Calculated properties

When a Zn dopant on an Al site (ZnAl) (site 3 of 3) in Sr2Au3AgAl4 intermetallic in C222 (substitution level 1/12) is calculated with r2SCAN meta-GGA, the substitutional energy is 0.28 eV.
We ran MS-B86bl on a neutral Sn-site vacancy (VSn) (site 1 of 5) in Au6AgSn5 intermetallic in Pm (24-atom host supercell) and found that its electronic density of states near the Fermi level (within about 0.4 eV) is 0.367 states/eV per atom.
We ran HSE06 hybrid DFT on the (010) surface of Fe6PdNi5 intermetallic in Cmmm (5.3 Å thick layer) and found that its work function φ is 4.37 eV.
We ran vdW-DF2 on the vanadium nickel phosphide V6NiP in P3 (remark: doubtful: it includes the strain energy of another functional's geometry) and found that its formation enthalpy is -0.21 eV atom⁻¹.
We ran r2SCAN meta-GGA on an As dopant on a Cu site (AsCu) in L12 AuCu3 (substitution level 1/24) and found that its electronic density of states near the Fermi level (within about 0.4 eV) is 0.305 states/eV per atom.
We ran SevenNet-l3i5 (machine-learned potential) on W6Mo intermetallic in I4/mmm and found that its cell volume per atom is 16.2 Å³ per atom.
When NbCoC2 in P4/mmm is calculated with PET-OMat-S (machine-learned potential), the bulk elastic modulus is 267 GPa.
When a neutral Sn-site vacancy (VSn) in Zr3Nb2Sn3 intermetallic in P63/mcm (32-atom host supercell) is calculated with GGA-PBEsol, the electronic density of states near the Fermi level (within about 0.4 eV) is 0.736 states/eV per atom.
When a Ti dopant on a Mg site (TiMg) in magnesium orthogermanate (Mg2GeO4) in I41/amd (substitution level 1/8) is calculated with r2SCAN meta-GGA (remark: doubtful: the moment doesn't fit the electron count, so bands are partly filled on this k-mesh), the net μ_spin per cell is 1.688 Bohr magnetons and the maximum local spin moment is 1.312 Bohr magnetons.
When the (110) surface of Y3PdCu2 in P4/mmm (7.3 Å film) is calculated with r2SCAN+rVV10, the work function φ is 3.31 eV.
We ran r2SCAN meta-GGA on Se substituting for Te (site 2 of 3) in Sc5Te8 in C2/m (1 in 16) and found that its electronic density of states near the Fermi level (within about 0.4 eV) is 0.286 states/eV per atom.
We ran HSE03 on a Co dopant on a Mn site (CoMn) (4-fold site) in cubic quadruple perovskite LaMn7O12 (substitution level 1/14) (remark: doubtful: the run may have ended in a false, metastable or unconverged electronic or spin state) and found that its net μ_spin per cell is 52 Bohr magnetons and its maximum local spin moment is 3.643 Bohr magnetons.